## α-quartz SiO2 (P3221), C on Si's site, charge +1, C1 symmetry
HSE06 at r2SCAN's lattice results
average distance between the defect C atom and 3 neighboring O atoms: 1.274 angstrom

## alpha-Al$_{2}$O$_{3}$ (R$\bar{3}$c), C$_\text{Al}$–Zr$_\text{Al}$ center, charge +2, C3 symmetry
RPBE at r2SCAN's lattice results
average distance between the defect C atom and 3 neighboring O atoms: 1.306 angstrom